DFT results

compound, case, theory, remark, E_opt(-2 → -1) above EV of 4H-SiC [eV], "reorganization energy in the final charge state, q = -2 → -1 [eV]", configuration-coordinate difference ΔQ between the -1 and -2 charge states [amu^½ Å]
substitutional Ti at the Si site near the interface between SiO₂ and the polar faces of 4H-SiC, "1.3 Å deep in 4H-SiC from interface 2, SiO₂ on the (0001̄) C face, 4-fold C-coordinated site", HSE06, one site in one model; a metastable level; includes a wider rearrangement of the stack; its depth differs with its charge; includes rebonding, 1.30, 1.08, 15.7